Simulation summary

DD-r²SCAN run on monoclinic hafnia (space group P21/c), point defect P_O, most stable geometry for each charge state (remark: not checked against measurements) finished: relaxation volume for q = -1, E_F at the VBM = 4.7 Å3, relaxation volume for q = -1, E_F at the CBM = 3.5 Å3, rate of change of the formation energy with equibiaxial tensile strain in (001), charge -1, Fermi level at the top of the valence band = -369 meV/%, formation energy change per unit tensile strain under [100] uniaxial stress, q = -1, E_F at the valence band maximum = -50 meV/%